Calculations on NiHfF₆ [R3̄] with r2SCAN+U, Reuss's bound at 300 K yield a B_Reuss at room temperature at the r2SCAN+U level of 8.6 GPa.
With r2SCAN+U, Reuss's bound at 300 K, we obtain for Y₄NiMn₃O₁₂ [P1̄] a B_Reuss at room temperature at the r2SCAN+U level of 175.9 GPa.
Calculations on orthorhombic Ni₃(AsO₄)₂ with r2SCAN+U, Reuss's bound at 300 K yield a B_Reuss at room temperature at the r2SCAN+U level of 145.2 GPa.
Calculations on double perovskite Ba₂MnWO₆ with r2SCAN+U, Reuss's bound at 300 K yield a B_Reuss at room temperature at the r2SCAN+U level of 128.7 GPa.